DFT results

PBEsol gives the (11-20) surface of CsLuTe2 (P63/mmc) (11.0 Å film) an ionization energy of 4.03 eV.

LDA predicts that Au1 Cu2 (I4/mmm, #139) has a D(E) averaged from about 0.2 eV below to about 0.2 eV above EF of 0.309 states/eV per atom and a mean Fermi speed of 10.02 10⁵ m/s.

r²SCAN+SOC predicts that Ca1 Ni1 Ru1 Si2 (I-4m2, #119) has a D(E) averaged from about 0.4 eV below to about 0.4 eV above EF of 0.390 states/eV per atom.

PBEsol predicts that a (100)-oriented ordered CdS0.8Se0.2 surface (I-4, #82) (9.3 Å slab) has a surface energy σ of 0.76 J m⁻².

vdW-DF-C09 predicts that a neutral vacant titanium site in Ba1 P2 Rh1 Ti1 (I-4m2, #119) (25-atom simulation cell) has a D(E) averaged from about 0.4 eV below to about 0.4 eV above EF of 0.586 states/eV per atom.

r2SCAN gives a (100)-oriented Ag1 Au1 Cl6 Fr2 surface (I4/mmm, #139) (14.5 Å slab) an ionization energy of 6.37 eV.

PBEsol predicts that the (11-20) surface of Cr4AlGeC2 (P-6m2) (4.3 Å film) has a D(E) averaged from about 0.2 eV below to about 0.2 eV above EF of 0.766 states/eV per atom, a spin polarization P close to the Fermi level of 0.43 % and a maximum atom-resolved spin moment of 0.978 μ_B.

HSE06 gives a (110)-oriented In1 Mg1 Sc1 Zn1 surface (F-43m, #216) (16.8 Å slab) a D(E) averaged from about 0.2 eV below to about 0.2 eV above EF of 0.364 states/eV per atom.

r²SCAN+SOC gives a neutral vacant platinum site (site 2 of 5) in In3 Mo1 Pt12 (P4/mmm, #123) (32-atom supercell, referenced to the pure elements) a formation energy E_f of 1.30 eV.

r2SCAN predicts that a neutral uranium-on-aluminum antisite (12-fold site) in Al8 Cu4 U1 (I4/mmm, #139) (26-atom simulation cell) has a D(E) averaged from about 0.4 eV below to about 0.4 eV above EF of 0.540 states/eV per atom, a spin polarization P close to the Fermi level of 16.96 %, a total spin moment per cell of 4.969 μ_B and a maximum atom-resolved spin moment of 1.622 μ_B.

r²SCAN+rVV10 gives a (11-20)-oriented Hg1 S2 Te3 Zn4 surface (R3m, #160) (4.1 Å slab) an EA of 3.21 eV.

PET-OMat-S (machine-learned potential) predicts that Sc3Au2CuZn3 (P-62m) (remark: doubtful: it relaxed to a cell whose proportions differ from the given one's by over 8%) has an elastic stiffness c44 of 53.72 GPa, a ν_VRH of 0.328, a speed of sound (longitudinal, polycrystalline) of 4.142 km s⁻¹, an aggregate shear-wave velocity VS of 2.097 km s⁻¹ and a Debye characteristic temperature from elastic data of 268.2 K.

r2SCAN predicts that a (11-20)-oriented As4 B5 Sb1 surface (R3m, #160) (6.9 Å slab) has an EA of 4.68 eV.

PBEsol predicts that a (010)-oriented alpha-Rb2Te surface (Pnma, #62) (8.2 Å slab) has a computed smallest direct gap of 1.415 eV.

PBEsol gives antimony substituting for selenium (site 4 of 8) in Cd4 Hg1 Se8 Zn3 (P3m1, #156) (1 of 24 replaced) (remark: doubtful: the moment doesn't fit the electron count, so bands are partly filled on this k-mesh) a total spin moment per cell of 0.513 μ_B and a maximum atom-resolved spin moment of 0.111 μ_B.

r²SCAN+SOC predicts that lead substituting for indium in Au2 In1 Ni2 (C2/c, #15) (1 of 6 replaced) (remark: doubtful: it includes the strain energy of another functional's geometry) has a ΔE_sub of 1.02 eV.